First-principles data

Crystal	Space group	System	Functional	Result
MnP-type NiGe	-	(010) face, slab thickness = 5.2 Å	PBE+rVV10L	WF 4.54 eV
Ga₃V₃N₈	Pm, No. 6	-	PBEsol	lattice parameter a 7.708 Å; cell parameter along the b axis 3.185 Å; lattice constant c 7.961 Å